CaIrO3 (calcium iridate) (#148)
functional: DFT (r2SCAN)
absolute value of the nuclear quadrupole coupling constant of oxygen: 4.72 MHz
highest O NQR frequency: 1.27 MHz